Calculated properties

Within PET-OMat-S (machine-learned potential), ordered InAs0.4Sb0.6 (11-20) (R3m) (6.7 Å film) is found to have a surface energy of 0.38 J/m^2.
rock-salt ZrC (001) (4.7 Å film) was studied in GGA-PBE, where its theoretical band gap equals 0.00 eV.
Within r2SCAN meta-GGA, ordered Hf0.5Ti0.5O2 (I41md) is found to have a length of lattice vector a of 6.667 Å and a unit cell dimension c of 6.170 Å.
The (001) surface of InCl (Cmcm) (6.8 Å film) was studied in PET-OMAD-S (machine-learned potential), where its surface energy equals 0.20 J/m^2.